Calculated properties

crystal; space group; system; method; remark; formation enthalpy [eV per atom]
Cs6OCl4; R-3c; -; DFT-PBEsol; -; -1.79
AlGa3As3P; Amm2; -; DFT-r2SCAN; -; -0.51
Pb2NaS6I; Fm-3m; -; DFT-PBE; -; 0.29
Cr2Ga; I4/mmm; -; LAK; -; 0.34
Ga6P3As2Sb; P1; -; DFT (LDA); doubtful: it includes the strain energy of another functional's geometry; -0.29
Sr3SeTe2; P-6m2; -; DFT-r2SCAN; -; -2.06
NbTa2HfN4; P3m1; P3m1 order with 10% unlike pairs; DFT (LDA); doubtful: it includes the strain energy of another functional's geometry; -1.66
In7As6Sb; R3m; -; DFT-PBE; doubtful: it includes the strain energy of another functional's geometry; -0.20
BiSbS3; C2/m; -; MACE-MPA-0 (machine-learned potential); doubtful: it includes the strain energy of another functional's geometry; -0.23
SnHfSr2O6; P4/mmm; -; rVV10; -; -2.95
CrMo2Hf3N6; P3m1; -; DFT-r2SCAN; "not the ground state; doubtful: it includes the strain energy of another functional's geometry"; -0.96
Ge2Si5C5; Cm; -; SevenNet-0 (machine-learned potential); -; 0.40
ordered Ta0.5Nb0.5Mo2; F-43m; -; DFT (LDA); doubtful: it includes the strain energy of another functional's geometry; 0.12
MnAg3F6; R-3; -; PBE+U; -; -1.83
ordered Sn0.3Ge0.4Si0.3; R3m; -; PET-OMat-S (machine-learned potential); -; 0.10
NbZrN2; P-6m2; -; DFT-PBEsol; -; -1.58